DFT results

gallium phosphide (GaP), Rh_Ga, total magnetic moment 0 μB for q = +2 and 1 μB for q = +1 by HISS (remark: such values missed their lab check) → Franck–Condon relaxation energy in charge state +2 after a vertical transition from charge state +1 0.21 eV, dimensionless Huang–Rhys coupling constant S for the defect relaxing in charge state +2 from its charge +1 geometry 10, energy of the effective phonon mode at charge +2, 1D configuration coordinate for the +2/+1 transition 18 meV, Franck–Condon relaxation energy in charge state +1 after a vertical transition from charge state +2 0.23 eV, dimensionless Huang–Rhys coupling constant S for the defect relaxing in charge state +1 from its charge +2 geometry 11, energy of the effective phonon mode at charge +1, 1D configuration coordinate for the +2/+1 transition 20 meV
beta-gallium oxide (C2/m, #12), Zn_Ga, Ga site with 4 O ligands, mean bond length 1.84 Å, net spin moment 1 μB when the charge is 0 and 0 μB when it is -1, metastable geometry at charge -1 by HISS (remark: the host also self-traps holes; such barriers missed their lab check, and real ones can be far lower) → Marcus barrier for hole capture in charge state -1 0.01 eV
the reaction SiH2SiH2* → 2 SiH2* on Si-terminated HfSi(210) (axes b < c < a) by harmonic transition-state theory on rev-vdW-DF2 (remark: this method missed its lab check on barriers) → log₁₀ of the forward rate constant k_f (s⁻¹) at 200 °C 4.1, log₁₀ of the forward rate constant k_f (s⁻¹) at 300 °C 5.7, log₁₀ of the forward rate constant k_f (s⁻¹) at 400 °C 6.8, log10 of the reverse reaction rate per site in s⁻¹ at unit coverages and 300 °C 7.4
Ge(111), with one H on each top Ge atom, etch step (*Ge)SiH3 + H2O(g) → *GeH + SiH3(OH)(g) (H2O breaking the last Si-Ge back bond), 1.25 nm² cell by HSE06-D3(BJ)//r2SCAN+rVV10 (remark: r2SCAN+rVV10 missed its lab check on barriers) → activation energy E_a with respect to the adsorbed reactant state 1.26 eV, transition-state energy relative to the separated reactants 1.15 eV, reverse barrier from the adsorbed products 1.58 eV, overall E_a (max. rise from any state to a later one, incl. desorption) 1.26 eV
W diffusing along the (10-11)[1-210] STGB of hcp Ru by RPBE (remark: the same calculation in r2SCAN missed its lab check) → segregation energy referenced to the solute's lowest-energy site in bulk Ru (negative values favor segregation) -0.19 eV
Mg replacing Ni at a (011) twin boundary in NiSi (MnP-type), segregant areal density 1.51 nm^-2 by r2SCAN + Landauer transport (remark: this method missed its lab check on pure metals' clean boundaries; may not be converged) → solute-induced increase in specific grain boundary resistance -0.090 fΩ m², specific resistance 1.75 fΩ m², mean reflection coefficient for electrons 49.6 %, conductance per area from the Landauer formula 0.2839 ×10¹⁵ S/m²
S adsorbed on clean Ag(111), coverage 6.9 nm⁻², reaction S(g) → S(surface), 0.86 nm² supercell by r2SCAN+rVV10 (remark: this method missed its lab check; a rebuilt layer, which a real surface needn't reach) → mean ΔE_rxn from zero up to this coverage -3.77 eV
zinc-blende GaSb (F-43m), Ti on Ga's site, in its lowest form at each charge by hybrid DFT (HSE06) (remark: not checked against measurements) → defect level E(0/-1) − E_v, hydrostatic strain with ΔV/V₀ = -1.5% 0.501 eV, defect level E(0/-1) − E_v, hydrostatic strain with ΔV/V₀ = +1.5% 0.485 eV, defect level (0/-1) above E_v with -2% biaxial strain in the (001) plane, in the energetically preferred orientation 0.463 eV, defect level (0/-1) above E_v with +2% biaxial strain in the (001) plane, in the energetically preferred orientation 0.365 eV, CTL (0/-1) from the valence band edge at -1% strain, [110] uniaxial loading, most favourable orientation 0.446 eV, CTL (0/-1) from the valence band edge at +1% strain, [110] uniaxial loading, most favourable orientation 0.462 eV
SiO2(101) (α-cristobalite, 4.9 single silanols/nm²), band of the skeletal bend at CH bonded to two C and Ru (2 modes per cell) at the reacting site before the step O-Ru(C5H5)(CO)2* + H2O → O-Ru(OH)(CO)2* + CpH (earlier: RuCpEt(CO)2 binds at O-H and loses Et as C2H6), 1.6 nm² surface cell by rev-vdW-DF2 (remark: not checked against measurements) → integrated IR absorption intensity per cell, polarised along the surface normal 7.9 km/mol
amorphous Al2O3 with 7.2 OH per nm², C atom (bonded to H and 2 N; one of 2 alike) of intact adsorbed 1,2,4-triazole, coverage 0.90 per nm² by r2SCAN ΔSCF on r2SCAN+rVV10 geometries (remark: not checked against measurements; one small patch, and a learned potential made the glass; the surface is metastable, as it has a lower form; less sure, as electrons probably drifted into a level that the hole pulls down) → core-level C 1s binding-energy shift (relative to C bonded to H and 2 N in gaseous triazole, a mean over 2 such atoms) -0.34 eV, final-state (screening) part of the C 1s shift (relative to C bonded to H and 2 N in gaseous triazole, a mean over 2 such atoms) -1.03 eV
amorphous ternary oxide containing indium and zinc in a mole ratio of 1 to 3, Zn atom (bonded to 4 O; 3.19 Å from the defect) at interstitial H (charge -1; as H on metal; nearest metals Zn at 1.6 Å, Zn at 1.7 Å, Zn at 2.7 Å, In at 2.9 Å and Zn at 3.2 Å) by LAK on r2SCAN geometries (remark: such values missed their lab check; a learned potential made the glass; usually not the lowest form at this charge; includes a lasting rearrangement of the glass) → ⁶⁷Zn NQCC (C_Q) 17.4 MHz
gallium nitride (GaN), Li_Ga–Sc_Ga, charge state -1, total spin 1/2, approximate point group C1 by DD-PBE0 on HSE06 geometries → total net spin on gallium atoms -0.01 electrons, total net spin on lithium atoms 0.02 electrons, total net spin on nitrogen atoms 0.99 electrons, total net spin on scandium atoms 0.00 electrons